Simulation summary

With HSE06, we obtain for Rh2Te3 [R-3c] a calculated bandgap energy of 0.00 eV.
With r²SCAN, we obtain for trigonal AgPdTeO₆ [#163] a plasma energy of 1.72 eV, a √⟨v_F²⟩ of 2.08 ×10⁵ m/s, an interconnect figure of merit ρλ of 37.7 ×10⁻¹⁶ Ω m², a minimum plasma frequency of 1.53 eV, a largest principal value of ω_p of 2.03 eV and a resistivity scaling figure of merit ρλ for the best axis of 28.0 ×10⁻¹⁶ Ω m².
With r²SCAN+U, we obtain for monoclinic Mn₂NbV₃O₁₂ [#12] a magnetic moment of 0.56 μB/atom.
With r²SCAN, we obtain for Ti8CoCu3 [P4/mmm] a magnetic moment of 0.00 μB/atom.
With r²SCAN, we obtain for tetragonal TiMnCo₂ [#123] a formation enthalpy of -0.38 eV atom⁻¹.
With r²SCAN, we obtain for hexagonal YPt₆B₂ [#191] an Y 4d contribution to N(E_F) in states per eV per Y atom of 0.24, a Pt 5d contribution to N(E_F) in states per eV per Pt atom of 0.25 and a B 2p contribution to N(E_F) in states per eV per B atom of 0.16.
Calculations on orthorhombic Y₂Ni₇P₄ [#31] with r²SCAN yield a formation enthalpy of -0.94 eV atom⁻¹.
Calculations on orthorhombic YSc₂Sb [#63] with r²SCAN+rVV10 yield a formation enthalpy of -0.76 eV atom⁻¹.
With r²SCAN + SOC, we obtain for trigonal NaCaYCl₆ [#163] a spin-splitting energy ΔE (VB) of 0.00 meV, a k-linear spin-splitting coefficient of the valence band of 0.00 eV Å, a conduction-band spin splitting of 0.00 meV and a conduction-band spin-splitting constant α of 0.00 eV Å.
With r²SCAN, we obtain for Ta3Sn [Pm-3n] an interband ε_2 at 3 eV of 16 and an interband ε_2 at 5 eV of 12.
Calculations on cubic KTcF₆ [#225] with r²SCAN yield a magnetic moment of 0.25 μB/atom.
Calculations on orthorhombic La₃Sc₄Ga₄ [#71] with r²SCAN yield a worst-axis ρ_0λ of 61.1 ×10⁻¹⁶ Ω m² and a transport spin polarization P_t of 29 %.